First-principles data

Calculations on the gas-phase reaction Zr(MeCp)2Me(OMe) → Zr(MeCp)2HMe + HCHO with transition-state theory on CCSD(T)//PBE0-D3(BJ) (remark: not checked against measurements; the saddle lies below the separated products) yield a log10 of the high-pressure rate constant in s⁻¹ (200 °C) of -13.1, a log10 of the high-pressure rate constant in s⁻¹ (300 °C) of -8.6 and a log10 of the high-pressure rate constant in s⁻¹ (400 °C) of -5.5. Calculations on the gas-phase ion-pair formation e⁻ + SnH3(NH2) → SnH3⁺ + NH2⁻ + e⁻ with ωB97M-V//ωB97X-D3(BJ) (remark: not checked against measurements) yield a thermochemical threshold energy at 0 K of 10.01 eV. With HSE06 hybrid DFT, we obtain for the point defect S_{O} in bixbyite In2O3 (charge +3, spin 1/2, about C1 symmetry, nucleus: S with 1 O at 1.59 Å and 3 In at 2.51 to 2.63 Å, part of the defect and with the most spin) (remark: this charge is never the stable one) a quadrupole coupling eQVzz/h of ³³S of 45.8 MHz, a field-gradient asymmetry η of 0.65, a net spin on the atom (in its Voronoi cell) of 0.451 electrons, a net s spin on the atom (in its PAW sphere) of 0.012 electrons, a net p spin on the atom (in its PAW sphere) of 0.302 electrons and a net d spin on the atom (in its PAW sphere) of 0.003 electrons. With ωB97M-V//ωB97X-D3(BJ), we obtain for gaseous ZrCpMe2 (name: (cyclopentadienyl)dimethylzirconium) a change in the cation's energy on relaxing from the neutral's geometry of -0.30 eV. With PBE0-D3(BJ)//ωB97X-D3(BJ), we obtain for Cl⁻ production by DEA to gas-phase SnClBr2 with SnBr2 as the neutral fragment (remark: not checked against measurements) a thermochemical threshold energy at 0 K of -1.51 eV. With B2GP-PLYP-D3(BJ)//ωB97X-D3(BJ), we obtain for the gas-phase dissociation Ir(OMe) → Ir + OCH3 (remark: not checked against measurements) a bond dissociation energy at 0 K of 2.86 eV. Calculations on the reaction CF4* → CF3* + F* on Ir(111) with r2SCAN+rVV10//rev-vdW-DF2 (remark: not checked against measurements) yield a reaction energy (each species adsorbed separately) of -0.26 eV. With ωB97M-V//ωB97X-D3(BJ), we obtain for the gas-phase dissociation SbH2(OMe)⁺ → SbH(OMe)⁺ + H (remark: not checked against measurements) a dissociation energy at 0 K of 1.43 eV. Calculations on NH adsorbed on Al/Co-terminated CoAl(110) (A = 0.91 nm²) with r2SCAN+rVV10//rev-vdW-DF2 (remark: not checked against measurements; the surface itself rearranges; the energy of spin polarization is rev-vdW-DF2's; may be far too high, as forms that rebuild the surface were set aside; the slab's lower magnetic state isn't used) yield a mean formation energy per adsorbate (15.4 per nm², against NH3(g) and H2(g)) of 0.29 eV. Calculations on the reaction Si-H* + MoCl5 → Si-MoCl4* + HCl on H-passivated Si(100)-2×1 with each dimer atom bonded to one H (1.18 nm² supercell, gas pressure 10 Pa) with transition-state theory on optB88-vdW//r2SCAN+rVV10 (remark: r2SCAN+rVV10 missed its lab check on sticking probabilities; with estimated vibrations) yield a log10 of the net rate per site in s⁻¹, ignoring competing reactions (150 °C) of 0.1, a log10 of the net rate per site in s⁻¹, ignoring competing reactions (250 °C) of 0.0, a log10 of the net rate per site in s⁻¹, ignoring competing reactions (350 °C) of 0.0 and a log10 of the net rate per site in s⁻¹, ignoring competing reactions (450 °C) of 0.0. Calculations on the Σ61 (11 1 0)[001] symmetric tilt grain boundary in bcc Mo with r2SCAN meta-GGA (remark: not checked against measurements; may depend on the cell's size) yield a work of separation of 5.63 J/m². Calculations on the decomposition of surface-bound SiH3CH3 to surface-bound CH3 and SiH3 on silicon-terminated Mo3Si(110) with optB88-vdW//rev-vdW-DF2 (remark: the same calculation in rev-vdW-DF2 missed its lab check) yield an activation barrier from the adsorbed reactant of 0.96 eV and an energy of the transition state relative to the gas-phase reactant of -0.34 eV.